Simulation summary

tetragonal MgB2Se4 (I4/m, tetragonal); r²SCAN; elastic constant C13 10.13 GPa; elastic constant C33 152.8 GPa; elastic constant C44 16.89 GPa; Poisson's ratio (Hill average) 0.217; longitudinal speed of sound in a polycrystal 4.051 km/s; transverse speed of sound in a polycrystal 2.436 km/s
rhombohedral CdMgSeTe (R3m, rhombohedral); LDA; elastic constant C13 35.59 GPa; elastic constant C33 74.91 GPa; elastic constant C44 10.83 GPa; Poisson's ratio (Hill average) 0.376; longitudinal speed of sound in a polycrystal 3.749 km/s; transverse speed of sound in a polycrystal 1.671 km/s